[scalar-relativistic ωB97M-V] isolated neutral Li–Sb atom pair, lowest electronic state found, relative to the separate atoms (remark: not checked against measurements): interatomic potential at 0.8 Å = 83.29 eV, interatomic potential at 0.9 Å = 52.85 eV, interatomic potential at 1 Å = 34.43 eV, interatomic potential at 1.1 Å = 23.05 eV, interatomic potential at 1.2 Å = 15.81 eV, interatomic potential at 1.3 Å = 11.04 eV
[r2SCAN meta-GGA] a-InGaZnO4 (cooling rate 270 K/ps), 24 In atoms, defect-free, quenched sample 3 (remark: not checked against measurements; a learned potential made the glass): mean In 1s core-level binding-energy shift in the initial-state approximation for the 12 sites bonded to 5 O, with respect to the mean of all In sites = 0.11 eV, mean In 1s core-level binding-energy shift in the initial-state approximation for the 12 sites bonded to 6 O, with respect to the mean of all In sites = -0.10 eV
[HSE06 hybrid DFT] monoclinic Sr2Pt2In (No. 15), r2SCAN structure, axes b < c < a: mean Fermi velocity vF = 5.20 ×10⁵ m/s
[HSE06 hybrid DFT] m-HfO2, F at an interstitial site neighboring H at an interstitial site, charge -1, spin 1/2, about C1 symmetry, nucleus: Hf with 7 O at 2.05 to 2.22 Å, 3.39 Å from the atom with the most spin (remark: this charge is never the stable one): spin-up minus spin-down electron count in the atom's Voronoi cell = 0.029 electrons, atomic s spin population ρs (PAW sphere) = 0.001 electrons, atomic d spin population ρd (PAW sphere) = 0.028 electrons
[r2SCAN + T-matrix and Boltzmann transport] zinc-blende AlAs, Cu-for-Al substitution, charge -2, no free-carrier scattering, 1e20 defects/cm³ (remark: this method missed its lab check on dopants that give free carriers): average phonon-defect relaxation rate 1/τ at 0.5 THz, mass mismatch only = 0.0038 ns⁻¹, average phonon-defect relaxation rate 1/τ at 1 THz, mass mismatch only = 0.073 ns⁻¹, average phonon-defect relaxation rate 1/τ at 1.5 THz, mass mismatch only = 0.52 ns⁻¹, average phonon-defect relaxation rate 1/τ at 2 THz, mass mismatch only = 3.1 ns⁻¹, average phonon-defect relaxation rate 1/τ at 3 THz, mass mismatch only = 19 ns⁻¹, average phonon-defect relaxation rate 1/τ at 4 THz, mass mismatch only = 11 ns⁻¹
[HSE06 on r2SCAN+rVV10 geometries] Al-doped tetragonal (P42/nmc) HfO2 with Al on 12.5% of cation sites and compensating vacancies on 3.12% of O sites, stress-free, one quasi-random Hf28Al4O62 cell (remark: the same calculation in r2SCAN+rVV10 missed its lab check; a more distorted form of the stress-free polar phase is lower; the tetragonal cell is distorted, and is tetragonal only on average): total energy relative to the ferroelectric orthorhombic phase (Pca21) = -52.6 meV per formula unit
[r2SCAN meta-GGA] Ru (P63/mmc), Si on Ru's site: defect relaxation volume (216-site supercell) = -1.0 Å^3, d_min(defect–Ru) = 2.64 Å, net atomic charge of the Si defect atom from Bader analysis = 0.34 e
[ωB97X-D3(BJ)] gaseous Mo(NtBu)Cl2⁻, doublet, anion of: (tert-butylimido)dichloromolybdenum (remark: a ground state's spin is unsure): R_Mo–N = 1.702 Å, centre-to-ligand Mo–Cl distance = 2.343 Å, Cl–Mo–Cl interatomic angle = 126 deg, Cl–Mo–N valence angle = 117 deg
[r2SCAN+rVV10] amorphous Si2N2O, reaction Si-O + H2O → Si-OH + H-O of one molecule with one Si-O bond, at one 1.67 Å bond picked for a low product, with the attacked Si bonded to 2 O and 2 N, and the leaving O to 2 Si at an angle of 89° to the bond, with the molecule beside it, before it reacts (remark: a learned potential made the glass): attacked-Si Bader charge = 3.18 e, partial charge (Bader) on the leaving O = -1.63 e, net Bader charge on the reacting molecule's O = -1.38 e, atoms-in-molecules (AIM) net charge of the transferred hydrogen = 0.66 e
[HSE06 on r2SCAN geometries] non-crystalline In–Ga–Zn oxide with [In]:[Ga]:[Zn] = 1:3:2, Ga atom (bonded to 4 O; 3.64 Å from the defect) at interstitial H (charge +1; as a hydroxyl; nearest metals Ga at 2.5 Å, Zn at 2.6 Å, Zn at 2.6 Å, Zn at 2.7 Å and Zn at 2.7 Å) (remark: such values missed their lab check; a learned potential made the glass): ⁷¹Ga quadrupolar coupling constant C_Q = 12.7 MHz
[RPBE ΔSCF on r2SCAN+rVV10 geometries] gaseous 1-methoxy-2-methyl-2-propanol (Hmmp), O atom (bonded to 2 C), isolated molecule: vacuum-referenced O 1s core-level binding energy calibrated against one experimental peak = 538.50 eV, shift in O 1s core ionisation energy relative to oxygen attached to 2 H in H2O gas = -1.40 eV
[r2SCAN ΔSCF on r2SCAN+rVV10 geometries] hydroxylated monoclinic ZrO2(-111), with 4.5 bridging OH per nm², I atom (no bond to the surface; accepting 3 H bonds from O) of reacted SiH2I2 (split into SiH2 (on O and Zr), I (on Zr) and I (with no bond to the surface)), coverage 0.75 per nm² (remark: its lab check passed, but had no case like this; other products may be lower): I 3d5/2 XPS peak position on a binding-energy scale zeroed at the adsorbate-free surface's vacuum level and calibrated with one measured line = 622.74 eV
[r2SCAN+rVV10] Pca2_1 ZrO2:(Y,Ge) with 6.25% Y and 3.12% Ge on the cation sublattice and 1.56% charge-compensating V_O on the O sublattice, stress-free, one quasi-random Zr29Y2GeO63 cell (remark: not checked against measurements): orientationally averaged ε∞ = 4.94
[LAK ΔSCF on r2SCAN geometries] non-crystalline In–Ga–Zn oxide with [In]:[Ga]:[Zn] = 2:1:1, Zn atom (neighbours O at 1.90, 1.91 and 2.02 Å; H at 1.70 Å; nearest metal In at 2.97 Å; 1.7 Å from the defect) at an O vacancy holding one H (charge +1; as H on metal; the missing O was bonded to 3 In and 1 Zn; nearest metals Zn at 1.9 Å, In at 2.2 Å, In at 2.4 Å, In at 2.6 Å and In at 3.5 Å) (remark: not checked against measurements; a learned potential made the glass; without the cell's charged background, about 0.2 eV higher per unit of positive charge): Zn 2p XPS binding energy shift vs. the mean over Zn atoms in the defect-free film = 0.36 eV
[harmonic transition-state theory on optB88-vdW//rev-vdW-DF2] reaction AlH(CH3)2Cl* + ScCl2* → Al(CH3)2Cl* + ScHCl2* on the Al/Sc-terminated Al3Sc(111) surface (remark: the same calculation in rev-vdW-DF2 missed its lab check on barriers; the barrier may be too low, as DFT didn't follow the whole path): 300 °C reverse rate constant per site at unit coverages, log10(k/s⁻¹) = 12.1
[r2SCAN meta-GGA] tetragonal Ti2N (No. 136), W diffusing interstitially (remark: not checked against measurements): migration barrier Em (∥ [110]) = 0.71 eV, Em (3D) = 0.86 eV, transition-state solution energy of W, highest saddle, vs. elemental bulk W = 7.21 eV, energy cost of the true interstitial over the most stable form, where it replaces a host atom on its site = 0.48 eV, activation energy for migration as a true interstitial, with no stop on a host atom's site = 0.38 eV